TPSS predicts that rhombohedral Na4In3RhSe8 [R-3m] (remark: doubtful: it includes the strain energy of another functional's geometry) has a mixing enthalpy with respect to R-3m NaRhSe2 and R-3m NaInSe2 of 9.336 meV atom⁻¹.